DFT results

reaction CHC* → CH* + C* on Ru(0001) precovered with 3.9 CO per nm², 1.02 nm² cell by harmonic transition-state theory on RPBE//rev-vdW-DF2 → log10 of the forward rate constant in s⁻¹ (200 °C) 2.6, log10 of the forward rate constant in s⁻¹ (300 °C) 4.4, log10 of the forward rate constant in s⁻¹ (400 °C) 5.7, log10 of the backward rate constant in s⁻¹ (300 °C, per site at unit coverages) 3.1
the reaction Pt(CH3)3* → Pt(CH3)2* + CH3* on Pt(111) by RPBE//rev-vdW-DF2 (remark: this method puts whole depositions too far uphill) → reaction energy (each species adsorbed separately) -0.17 eV
pristine Ir(111), surface Ir atom (bonded to 9 Ir, and to S of the adsorbate; 0.2 Å above the adsorbate-free surface's top heavy atom) beside intact adsorbed SF4, coverage 0.98 per nm² by r2SCAN+rVV10 (remark: at best metastable, as a reacted form is lower) → shortest bond length Ir-Ir 2.74 Å, longest bond length Ir-Ir 2.83 Å, bond length Ir-S (to the adsorbate) 2.18 Å
silicon (111), monolayer hydrogen-terminated (one H per top Si atom), after 2.6 H per nm² are replaced by iodine, 1.15 nm² cell by r2SCAN+rVV10 (remark: from a provisional projection) → mean ICOHP of the intact back bonds to Si before the modification (surface Si bonded to 1 I of the added atoms) -5.55 eV, mean ICOHP of the intact back bonds to Si after the modification (surface Si bonded to 1 I of the added atoms) -5.54 eV
adsorbate-free m-ZrO2(-111), etch step *OH + *OH → *O + H2O(g) (H2O forming from OH and a neighbouring OH; once the site has reacted with 2 HBr), 1.33 nm² cell by ωB97M-V//r2SCAN+rVV10 (remark: not checked against measurements; the initial surface may have a lower form) → reaction energy (to the separated products) 2.64 eV, reaction energy (to the adsorbed products, before desorption) 0.82 eV
Cu substituting for Co at the coincidence interface of Si-terminated CoSi2(111) with N-terminated WC-type TaN(0001), substituting for Co 1.4 Å from the interface plane, one solute atom per 0.86 nm², matched at 7:12 surface cells, rotated by 10.9°, TaN strained by -2.2% and -2.2% by DFT (r2SCAN) (remark: not checked against measurements; an idealized interface, with no sites tried inside the TaN; a lower structure may exist; the clean interface may be only metastable) → segregation energy from a substitutional site in bulk CoSi2 (negative if bound) 0.12 eV
amorphous Al2O3 film surface with an areal OH density of 7.2/nm², dicarbonyl(methylcyclopentadienyl)(nitrosyl)molybdenum adsorbed on a full inhibitor layer of aniline (bound by aniline + OH* → C6H6N* + H2O; 4.5 per nm²), less one molecule per cell,, 1.11 nm² cell by transition-state theory on HSE06-D3(BJ)//r2SCAN+rVV10 (remark: not checked against measurements; one patch of a glass that a learned potential made; the slab has a lower form; with estimated vibrations) → Arrhenius activation energy of molecular desorption (250 °C) 0.56 eV, log10 of the rate constant of molecular desorption in s⁻¹ (150 °C) 11.2, log10 of the rate constant of molecular desorption in s⁻¹ (250 °C) 12.5
aqueous-phase rupture of the Si–O linkage by H3PO4 in aluminum silicate modeled as the cluster Si(OH)3-OAl(OH)2(H2O), 3 further explicit waters, etchant at 1 mol/L, associative path by r2SCAN-D4/SMD//B3LYP-D4 (remark: this method missed its lab check; includes the metal's uptake of water; the metal may hold too few waters; forms with a further bridge, which can be much lower, were left out) → Gibbs energy of the product complex relative to the separated reactants (25 °C) -20.2 kJ/mol
wurtzite AlN (0001) slab model (space group P63mc, 6 cation layers, no substrate), 2×2 cell, with 4 × (OH⁻ added on the positive face and H⁺ added on the negative face) per 33 Å² cell by r2SCAN+rVV10 (remark: not checked against measurements; unsure, as the film's gap is nearly or fully closed in r2SCAN+rVV10; includes the effect of the field from its faces' net charge) → excess energy per surface area (mean of both faces, relative to the crystal and free H2O at 0 K) -0.230 J/m², energy relative to the bulk wurtzite (P63mc) phase and free H2O at 0 K -39.8 meV per cation, energy change from the bare film (per pair of charges put on the faces, taking up H2O, negative if favorable) -4.402 eV
GaN (gallium nitride), fluorine interstitial (F_i), in its lowest form at each charge by DD-r2SCAN (remark: not checked against measurements) → lowest principal value of the elastic dipole (positive if it expands the crystal) (charge -1, Fermi level at the valence band top) 9.6 eV, middle principal value of the elastic dipole (positive if it expands the crystal) (charge -1, Fermi level at the valence band top) 9.6 eV, highest principal value of the elastic dipole (positive if it expands the crystal) (charge -1, Fermi level at the valence band top) 12.8 eV
InGaZnO4 with an amorphous structure, Zn atom (bonded to 6 O; to 5 O without the defect; 3.12 Å from the defect) at an O vacancy holding one H (charge -1; as H on metal; the missing O was bonded to 1 In, 1 Ga and 2 Zn; nearest metals Zn at 1.9 Å, Zn at 2.1 Å, In at 2.7 Å, Ga at 2.7 Å and Zn at 3.1 Å) by DFT (r2SCAN) (remark: such values missed their lab check; a learned potential made the glass; metals trap two of the electrons, and in HSE06 such forms are almost never as stable as charge +1) → quadrupole coupling C_Q of ⁶⁷Zn -11.5 MHz, field-gradient asymmetry η 0.46
the reaction cyclo[CH(SiH3)CHCHCHCH]* → cyclo[CH(SiH2)CHCHCHCH]* + H* on Si-terminated TiSi(210) (axes b < c < a) by RPBE//rev-vdW-DF2 (remark: not checked against measurements) → reaction energy (each species adsorbed separately) 0.01 eV
zircon (ZrSiO4), hydrogen–hydrogen complex (H_i–H_i), charge 0, atom: Zr with 8 O at 2.14 to 2.28 Å and 2 H at 2.22 Å, 2.2 Å from the defect by PBEsol ΔSCF on r2SCAN geometries (remark: such values missed their lab check, which had only other elements) → core-level Zr 3d binding-energy shift (relative to the perfect crystal) 0.12 eV
dissociative attachment reaction e⁻ + [GaH3]2(g) → GaH3⁻(g) + GaH3(g) by CCSD(T)//ωB97X-D3(BJ) (remark: not checked against measurements) → thermochemical threshold energy at 0 K 0.74 eV
amorphous Si3N4 with 4.3 NH2 and 4.3 NH per nm², reaction [C2F3O2]* + Mo(CO)6 → [C2F3O2]Mo(CO)5* + CO at a full inhibitor layer of CF3COOH (bound by CF3COOH + NH2* → C2O2F3* + NH3; 3.4 per nm²), 1.16 nm² cell, gas at 10 Pa by transition-state theory on ωB97M-V//r2SCAN+rVV10 (remark: not checked against measurements; its edge-sharing tetrahedra may be unusually reactive; one patch of a glass that a learned potential made; the slab has a lower form; with estimated vibrations) → log10 of the net rate per site in s⁻¹, ignoring competing reactions (150 °C) -9.8, log10 of the net rate per site in s⁻¹, ignoring competing reactions (250 °C) -7.9, log10 of the net rate per site in s⁻¹, ignoring competing reactions (350 °C) -6.6
the transition state of the gas-phase reaction Ru(chd)(CO)2 + Si(OH)(OSiH3)3 → RuH(OSi(OSiH3)3)(chd)(CO)2, singlet path; second reactant: a molecular model of a lone silanol; surface modeled: silica; chd: 1,3-cyclohexadiene by ωB97X-D3(BJ) → magnitude of the imaginary frequency 1167 cm-1, total Hirshfeld charge on the first reactant's atoms 0.34 e
gas-phase reaction SiH2(NEt2)2 → SiH2(NHEt)(NEt2) + C2H4 by ωB97M(2)//PBE0-D3(BJ) (remark: not checked against measurements) → activation enthalpy at 298 K (one step) 285.8 kJ/mol
a-InGaZnO (In:Ga:Zn = 1:2:1), O atom (bonded to 1 In, 1 Ga and 2 Zn; 2.80 Å from the defect) at an O vacancy holding one H (charge -1; as H on metal; the missing O was bonded to 1 In, 1 Ga and 1 Zn; nearest metals In at 2.0 Å, Zn at 2.1 Å, Ga at 2.6 Å, Ga at 3.2 Å and Zn at 3.5 Å) by DFT (r2SCAN) (remark: not checked against measurements; a learned potential made the glass; metals trap two of the electrons, and in HSE06 such forms are almost never as stable as charge +1; includes a lasting rearrangement of the glass; without the cell's charged background, about 0.2 eV higher per unit of positive charge; with the core hole its sign may differ) → initial-state O 1s binding-energy shift (relative to its element's mean in the defect-free film) -0.21 eV, initial-state O 1s binding-energy shift (relative to the same atom without the defect) -0.01 eV
amorphous SiO2 film surface with an areal OH density of 4.1/nm², reaction MoF6 → MoF5* + F* at a full inhibitor layer of trimethoxy(propyl)silane (bound by Si(nPr)(OMe)3 + H* → SiC5H13O2* + CH4O; 2.8 per nm²), less one molecule per cell,, 1.45 nm² cell, gas at 10 Pa by transition-state theory on HSE06-D3(BJ)//r2SCAN+rVV10 (remark: not checked against measurements; a product has no bond to the surface, and might desorb; an unconfirmed saddle; one patch of a glass that a learned potential made; the slab has a lower form; with estimated vibrations) → log10 of the reverse rate constant in s⁻¹ (400 °C) -0.6
gas-phase dissociative ionization e⁻ + GeMe3(NMe2) → GeMe2(NMe2)⁺ + CH3 + 2 e⁻ by B2GP-PLYP-D3(BJ)//ωB97X-D3(BJ) (remark: not checked against measurements) → thermochemical threshold energy at 0 K 8.87 eV
bare W(110) surface, reaction AlMe2(OiPr) → AlC4H10O* + CH3* (AlMe2(OiPr) = isopropoxodimethylaluminium) at a full inhibitor layer of aniline (bound by aniline → C6H6N* + ½ H2; 2.0 per nm²), less one molecule per cell,, 1.48 nm² cell by r2SCAN+rVV10 (remark: not checked against measurements; from a constrained structure, not a true saddle) → transition-state energy (relative to the separated reactants) -2.92 eV, shift of the transition-state energy by the inhibitor (inhibited less uninhibited surface, each at its best site) 0.06 eV
RuH2(PF3)4 on Al-terminated RuAl(100) by rev-vdW-DF2 (remark: this method missed its lab check on binding energies; some starts fell apart, so it may be short-lived) → harmonic free energy of adsorption at 10 Pa (200 °C) 0.74 eV, harmonic free energy of adsorption at 10 Pa (300 °C) 1.02 eV, harmonic free energy of adsorption at 10 Pa (400 °C) 1.30 eV
N at the coincidence boundary between Ru (0001) and WC-prototype TaN (0001) terminated by Ta, one solute atom per 1.01 nm², matched at 16:13 surface cells, rotated by 13.9°, TaN strained by 2.2% and 2.2% by RPBE (remark: the same calculation in r2SCAN missed its lab check; an idealized interface, with no sites tried inside the TaN; the conductor would break within itself first) → Rice-Wang change in the work of separation per solute atom (negative if embrittling) (solute on the Ru fracture surface) -0.18 eV
boron at the Σ5 (001) twist grain boundary in body-centered cubic molybdenum, most stable interstitial site, one solute atom per 0.99 nm² by DFT (r2SCAN) (remark: this method missed its lab check) → segregation energy from an interstitial site in bulk Mo (negative if bound) -3.45 eV
Pt(111)/w-Al0.67Sc0.33N(0001)/Pt(111) capacitor in short circuit, 8 cation planes thick, ordered alloy with zigzag chains of the rarer cation, fcc Pt strained to fit the film, abrupt single-domain model, with 1/3 N removed for each outermost cation at its top interface, polarized away from the top interface by RPBE on r2SCAN+rVV10 geometries (remark: not checked against measurements; includes any change in the interface's reconstruction) → energy change from the stoichiometric interface (relative to N2 at 0 K, uncorrected) 0.61 eV per N removed
aqueous-phase F⁻-induced B–O cleavage of the borosilicate glass model BF2–OSi(OH)3, 3 further explicit waters, etchant at 1 mol/L, associative path by r2SCAN-D4/SMD//B3LYP-D4 (remark: this method missed its lab check; the change with temperature is unreliable; a lower path may exist) → log10 of the Eyring rate per bond in s⁻¹ (80 °C, 1 mol/L of etchant) -6.5
a-InGaZnO (In:Ga:Zn = 10:1:1), O atom (bonded to 2 In, 1 Ga and 1 Zn; 2.92 Å from the defect) at an O vacancy holding one H (charge -1; as H on metal; the missing O was bonded to 3 In; nearest metals Ga at 1.6 Å, In at 2.1 Å, In at 2.1 Å, In at 2.2 Å and In at 3.9 Å) by DFT (r2SCAN) (remark: not checked against measurements; a learned potential made the glass; it may ionize in a larger cell; metals trap two of the electrons, and in HSE06 such forms are almost never as stable as charge +1; without the cell's charged background, about 0.2 eV higher per unit of positive charge; with the core hole its sign may differ) → initial-state O 1s binding-energy shift (relative to its element's mean in the defect-free film) -0.14 eV, initial-state O 1s binding-energy shift (relative to the same atom without the defect) 0.09 eV
bare Cu(111), reaction Mo(CO)6 → Mo(CO)5* + CO*, 0.88 nm² cell by rev-vdW-DF2//r2SCAN+rVV10 (remark: not checked against measurements) → reaction energy (from the separated reactants to the adsorbed products) -1.13 eV
aqueous cleavage of the Si-F bond of Si(SiH3)3-F (a cluster model of silicon after a halogen's etch) by HO2⁻ (keeping its O-O bond), 3 further explicit waters, etchant at 1 mol/L, associative path by PBE0-D3(BJ)/SMD//B3LYP-D4 (remark: this method missed its lab check) → Gibbs energy barrier at 25 °C (largest rise from the reactants or any minimum reached first, even off the path) 42.7 kJ/mol, log10 of the Eyring rate per bond in s⁻¹ (25 °C, 1 mol/L of etchant) 5.3
reaction Co(EtCp)2* → Co(EtCp)* + (EtCp)* on Al/Co-terminated CoAl(110) by r2SCAN+rVV10//rev-vdW-DF2 (remark: the same calculation in rev-vdW-DF2 missed its lab check; the energy of spin polarization is rev-vdW-DF2's; DFT didn't follow the whole path; the slab's lower magnetic state isn't used) → activation barrier from the adsorbed reactant 1.32 eV, energy of the transition state relative to the gas-phase reactant -0.48 eV
dissociative (e,2e) reaction of gas-phase TaClBr2 leading to neutral TaBr2 and the Cl⁺ ion by ωB97M-V//ωB97X-D3(BJ) (remark: not checked against measurements; a ground state's spin is unsure) → thermochemical threshold energy at 0 K 17.79 eV
initially bare NiAl(110), after adsorbing 4.3 F per nm², reaction F(g) → F(surface), 0.92 nm² cell by rev-vdW-DF2//r2SCAN+rVV10 (remark: r2SCAN+rVV10 missed its lab check; a rebuilt layer, which a real surface needn't reach) → mean reaction energy (from zero up to this coverage) -5.12 eV